compound, space group, system, method, result
Cu4Ge2SeSTe4, Cm, -, HSE06, volume per atom 24.6 Å³/atom
Ti4AsInN2, P-6m2, on the lattice of Ti4AuInN2, MGGAC, DOS within ~0.2 eV of EF 0.563 states/eV per atom